Calculated properties

Si dangling-bond defect with one Si-Ge and two Si-Si back bonds near the interface between nitrided SiO2 and (110)-oriented Si0.75Ge0.25 epitaxially strained to Si, located in Si0.75Ge0.25, interface 2 at a distance of 1.0 Å / HISS (remark: one site in one model; shallow levels aren't counted) / stable charge state at the VBM of Si0.75Ge0.25: 0.00 e / stable charge state at the CBM of Si0.75Ge0.25: -1 e